Computed values

β-ZrF4(100) with one extra ZrF4 unit, ligand transfer F* + SiCl4 → Cl* + SiFCl3, which hands Cl to the added Zr atom (originally bonded to 6 F; already with 1 Cl in place of as many F), 1.54 nm² cell
functional: ωB97M-V//r²SCAN+rVV10
remark: r2SCAN+rVV10 missed its lab check on barriers
activation energy from the adsorbed state: 0.79 eV
saddle-point energy relative to the separated reactants: 0.16 eV
activation energy of the reverse reaction, measured from the adsorbed products: 0.79 eV
overall barrier height with desorption, max(Ej − Ei) for state j after state i: 0.79 eV

low-cristobalite SiO2(101) with 4.9 single silanol groups per square nanometre, reaction O-AlMe(OiPr)* + OH → O-Al(OH)(OiPr)* + Me (ligand's substitution by a radical; following O-H* + AlMe2(OiPr) → O-AlMe(OiPr)* + CH4; the grafted Al is bonded to one O and one OH of the surface), 1.63 nm² cell
functional: ωB97M-V//r²SCAN+rVV10 with a CCSD(T) cluster correction
remark: not checked against measurements; a barrierless path may exist; an electron probably moves on adsorption; the saddle may be that of another motion; the surface has already gained unpaired spins
activation energy from the adsorbed state: 0.34 eV

Si(111) with one H on each top Si atom, etch step OH(g) → OH (on its neighbour Si and a further Si), with the surface's Si-Si parted (the first reaction of OH• near the Si-Si back bond of (*Si)2Si(OH)2; once the site has reacted with 1 H2O), 1.15 nm² cell
functional: RPBE//r²SCAN+rVV10
remark: r2SCAN+rVV10 missed its lab check on barriers; a barrierless path may exist; a lower path may exist; another bond may react more easily; its electronic state is in doubt; semilocal DFT tends to lower or remove radicals' barriers
barrier height measured from the initial state of the reaction path: 0.51 eV
saddle-point energy relative to the separated reactants: -1.28 eV
reverse barrier from an intermediate: -0.01 eV
overall activation energy, taken as the largest climb from any state to a later one: 0.58 eV

H-terminated Ge(111) (one H per surface Ge atom), etch step (*Ge)SiH2(OH) + HF(g) + H2O(g) → *GeH + H2O(g) + SiH2F(OH)(g) (HF breaking the last Si-Ge back bond, with H2O as the proton's relay), 1.25 nm² cell
functional: HSE06-D3(BJ)//r²SCAN+rVV10
remark: r2SCAN+rVV10 missed its lab check on barriers
activation energy from the adsorbed state: 1.10 eV
saddle-point energy relative to the separated-reactant asymptote: 0.19 eV
activation energy of the reverse reaction starting from the adsorbed products: 1.56 eV

β-Si3N4(0001) with 6.0 NH2 and 6.0 NH per nm², reaction N-MoF5* + NH3 + NH3 → N-MoF4(NH2)* + NH3·HF (co-reactant's ligand exchange; following N-H* + MoF6 → N-MoF5* + HF; the grafted Mo is bonded to one N of the surface; one surface proton has also moved), 1.50 nm² cell
functional: ωB97M-V//r²SCAN+rVV10
remark: r2SCAN+rVV10 missed its lab check on barriers; the relay never takes the proton
E_act, greatest rise from an energy minimum to a first-order saddle point: 0.75 eV

otherwise hydrogen-terminated Si(001)-2×1 surface, reaction CH3* + H* → CH4(g) (recombinative desorption) at facing atoms of two dimer rows (Si-CH3 and Ge-H), 2.36 nm² cell
functional: rev-vdW-DF2//r²SCAN+rVV10
remark: r2SCAN+rVV10 missed its lab check on barriers
activation energy: 2.44 eV
reverse barrier height measured from the adsorbed product state: 0.76 eV

otherwise clean GaAs(111)A-2×2, reaction C2H5* + H* → C2H6(g) (recombinative desorption) at two bonded surface atoms (Ga-C2H5 and As-H), 1.66 nm² cell
functional: rev-vdW-DF2//r²SCAN+rVV10
remark: r2SCAN+rVV10 missed its lab check on barriers; a higher saddle may lie on the way
activation barrier: 1.29 eV
reverse reaction barrier relative to the adsorbed product state: 2.07 eV

clean InP(110) surface, reaction H2O(g) → OH* + H* (dissociative adsorption; OH goes to the In atom and H to the P atom) at two top atoms that face each other across a trough (bare In and bare P), 1.47 nm² cell
functional: rev-vdW-DF2//r²SCAN+rVV10
remark: r2SCAN+rVV10 missed its lab check on barriers
activation energy from the adsorbed state: 0.80 eV
saddle-point energy relative to the reactant asymptote: -0.05 eV
energy barrier in the reverse direction: 0.13 eV

hydroxylated m-HfO2(-111) with 2.3 terminal and 2.3 bridging OH groups per nm², reaction O-H* + O-Hf(OtBu)3* → (O)2Hf(OtBu)2* + tBuOH (later ligand exchange; following O-H* + Hf(OtBu)4 → O-Hf(OtBu)3* + tBuOH; the grafted Hf is bonded to two O of the surface), 1.31 nm² cell
functional: r²SCAN+rVV10
remark: this method missed its lab check on barriers; a higher saddle may lie on the way; a lower path may exist; may be largely strain; the saddle may be that of another motion
activation barrier: 1.48 eV
reverse reaction barrier relative to the adsorbed product state: 0.23 eV